{"compound": "film of rhombohedral CuAlO2 (01-12) on tetragonal AgGaS2 (101)", "method": "r2SCAN+rVV10", "work of separation [J/m²]": 0.963, "shortest distance across [Å]": 1.96, "interface dipole [eV]": -0.916}
{"compound": "film of orthorhombic BaNb2O6 (001) on emplectite BiCuS2 (001)", "method": "r2SCAN+rVV10", "work of separation [J/m²]": 0.927, "shortest distance across [Å]": 1.98, "interface dipole [eV]": 0.0780}
{"compound": "film of B2 TbMg (100) on bcc W (110), fit 2", "method": "r2SCAN+rVV10", "work of separation [J/m²]": 3.21, "shortest distance across [Å]": 2.88, "contact potential [eV]": -2.07}
{"compound": "film of tetragonal ZrS (001) on cubic Cu3Au (100)", "method": "r2SCAN+rVV10", "work of separation [J/m²]": 1.68, "shortest distance across [Å]": 2.59, "contact potential [eV]": -1.22}
{"compound": "film of cubic AlP (111)A on hexagonal ZnS (0001)B [4H polytype]", "method": "r2SCAN+rVV10", "work of separation [J/m²]": 2.50, "shortest distance across [Å]": 2.26, "interface dipole [eV]": -0.622}
{"compound": "film of rhombohedral Cs2O (10-14) on tetragonal Ga2AsP (112) [zincblende (110)]", "method": "r2SCAN+rVV10", "work of separation [J/m²]": 0.625, "shortest distance across [Å]": 1.78, "interface dipole [eV]": -2.36}
{"compound": "R-3m NaYS2(10-14) on F-43m GaP(110)", "method": "r2SCAN+rVV10", "work of separation [J/m²]": 0.662, "shortest distance across [Å]": 2.46, "interface dipole [eV]": -1.22}
{"compound": "Im-3m Mo(100) on Pca21 HfO2(100)", "method": "r2SCAN+rVV10", "remark": "this method failed a lab check: work of separation", "work of separation [J/m²]": 2.32}